According to PET-OMat-S (machine-learned potential), monoclinic Mo6W (C2/m) has a lowest zone-center optical phonon frequency (negative if imaginary) of 108.9 cm-1.